trigonal Mo1 N2 Ta1 (P-3m1, No. 164) was studied in DFT (PBE), where its average DOS within approximately ±0.4 eV of the Fermi level equals 0.395 states/eV per atom, its G_Hill equals 212.5 GPa, its isotropic Young's modulus in the Voigt–Reuss–Hill (VRH) scheme equals 526.4 GPa, its elastic constant C11 equals 541.2 GPa, its elastic constant C12 equals 222.6 GPa and its elastic constant C13 equals 187.2 GPa.
Sn substituting for Ge in Si4C3Ge (Amm2) (1 in 4) was studied in DFT (PBEsol), where its average DOS within approximately ±0.4 eV of the Fermi level equals 0.125 states/eV per atom.
Within GFN1-xTB (tight binding), substitutional N on the C site (NC) (site 1 of 4) in trigonal C4 Ge1 Si4 Sn1 (P3m1, No. 156) (1 in 12) is found to have an average DOS within approximately ±0.4 eV of the Fermi level of 0.122 states/eV per atom.
A neutral Si vacancy (VSi) (site 2 of 2) in trigonal Pd2Si (palladium silicide) (P31m, No. 157) (27-atom cell) was studied in DFT-LDA, where its average DOS within approximately ±0.4 eV of the Fermi level equals 0.351 states/eV per atom.
Substitutional Bi on the W site (BiW) (next to 2 Ta and 6 W) in orthorhombic Mo1 Ta2 W3 (Cmm2, No. 35) (8.33% Bi) was studied in RPBE, where its average DOS within approximately ±0.4 eV of the Fermi level equals 0.616 states/eV per atom.
Within rev-vdW-DF2, substitutional As on the N site (AsN) in hexagonal C1 N2 Nb1 W2 (P-6m2, No. 187) (1 in 8) is found to have an average DOS within approximately ±0.4 eV of the Fermi level of 0.278 states/eV per atom.
Cd substituting for Al (next to 5 Al and 7 Cu) in Cu3Al4 (C2/m) (1 in 20) was studied in DFT (PBE), where its average DOS within approximately ±0.4 eV of the Fermi level equals 0.346 states/eV per atom.
trigonal Al2 Cu1 (P-3m1, No. 164) was studied in DFT (PBE), where its average DOS within approximately ±0.4 eV of the Fermi level equals 0.270 states/eV per atom.